{"compound": "orthorhombic PuCuSn", "space_group": "Pnma, #62", "method": "r²SCAN", "density [g/cm³]": 10.63, "energy above competing phases [meV/atom]": -26, "cohesive energy [eV/atom]": 3.89, "states at Fermi level [per eV per atom]": 0.48}
{"compound": "monoclinic Li₂CrF₄", "space_group": "C2/m, #12", "method": "r2SCAN+U", "density [g/cm³]": 3.03}
{"compound": "chalcopyrite CuGaSe2", "space_group": "I-42d", "method": "r2SCAN+rVV10", "density [g/cm³]": 5.62, "energy above competing phases [meV/atom]": -39, "cohesive energy [eV/atom]": 3.70, "measured": "density 5.56 g/cm³ (chalcopyrite), cohesive energy 3.456 eV per atom (mass spectrometry)"}
{"compound": "cubic Eu₃SnO", "space_group": "Pm-3m, #221", "method": "r²SCAN", "density [g/cm³]": 7.82, "energy above competing phases [meV/atom]": -83, "cohesive energy [eV/atom]": 4.27, "states at Fermi level [per eV per atom]": 0.46}
{"compound": "tetragonal BaICl", "space_group": "P4/nmm, #129", "method": "r2SCAN+rVV10", "density [g/cm³]": 4.73, "energy above competing phases [meV/atom]": 9, "cohesive energy [eV/atom]": 4.27, "measured": "BaICl (Pnma): density 4.6 g/cm³ (Eu-doped)"}
{"compound": "tetragonal ZrVGe", "space_group": "I4/mmm, #139", "method": "PBEsol", "density [g/cm³]": 7.22, "states at Fermi level [per eV per atom]": 0.53}
{"compound": "tetragonal KNaPt₄Si₂", "space_group": "P4/mmm, #123", "system": "nonmagnetic calculation", "method": "r²SCAN", "density [g/cm³]": 9.26, "cohesive energy [eV/atom]": 4.67, "states at Fermi level [per eV per atom]": 0.20}
{"compound": "orthorhombic B₂Se₂S", "space_group": "Cmcm, #63", "method": "vdW-DF3-opt2", "density [g/cm³]": 3.55, "energy above competing phases [meV/atom]": 159}